{"formula": "WS₂ containing 10^20.1 Nb atoms/cm³, grown at 1100 °C and anion richness 0.8 (0 = anion-poor, 1 = anion-rich)", "xc": "VASP (PBEsol with hybrid band edges)", "log10 of the holes per cm³": 19.09, "supersaturation [eV]": -0.430}
{"formula": "PbZr₃Si₄O₁₆", "sg": "C222", "xc": "HSE06", "calculated band gap [eV]": 3.91}
{"formula": "AlInAs₂/AlGa₃As₂Sb₂ (cation first, ε = +0.25% in AlGa₃As₂Sb₂)", "xc": "Our DFT code (LDA)", "remark": "positive if it keeps its carrier in the second material", "valence band offset [eV]": 0.434, "conduction band offset [eV]": 0.101}
{"formula": "Cu₃Au on Ru(0001) at a strain of −1%, a temperature of 150 °C and a pressure of 100 Pa", "xc": "Our DFT code (PBE)", "remark": "counted from water less hydrogen", "energy of adsorbed O [eV]": 1.07}